{"compound": "melt-quenched amorphous Ti0.44Hf0.31La0.25O1.88", "method": "r2SCAN+rVV10", "remark": "a learned potential made the glass", "material density [g/cm3]": 6.348, "Young's modulus [GPa]": 113, "mean cation coordination number": 6.32, "mean bond length [Å]": 2.172, "energy of formation ΔEf [eV atom⁻¹]": -3.59}